Simulation summary

aqueous [Zn(NO3)3(H2O)3]⁻ (octahedral, singlet, ligand bound by 3 O; ligand, in any protonation state: nitrate) was studied in B3LYP-D4/C-PCM with no outer waters, where its distance from Zn to the nearest O donor atom of the ligand equals 2.155 Å, its longest Zn–O(ligand) bond length equals 2.162 Å, its shortest zinc–water bond length equals 2.092 Å and its maximum Zn–O(water) bond length equals 2.111 Å.